ScAgCu₂F₈ (space group I-4), +3.6% biaxial strain in the (001) plane, other dimensions held / r2SCAN / largest spin moment on one atom 0.778 μB / energy relative to the unstrained cell 24.28 meV/atom / mean in-plane stress, positive in tension 8.150 GPa
ordered GaTe₀.₂₅Se₀.₇₅ (space group P6₃mc), +0.5% uniaxial strain along [1-100] / rev-vdW-DF2 / hole mass (harmonic mean over directions) 0.119 m_e / energy relative to the unstrained cell 0.108 meV/atom / uniaxial stress, positive in tension 0.330 GPa
VAu₃ (space group Pm-3m) / OFR2 / density of states within about 0.2 eV of the Fermi level 0.842 states/eV per atom / mean Fermi velocity 3.073 10⁵ m/s / spin polarisation near the Fermi level 44.34 % / largest spin moment on one atom 2.553 μB
Laves phase KBi₂ / MACE-MPA-0 (machine-learned potential) / formation energy -0.28 eV/atom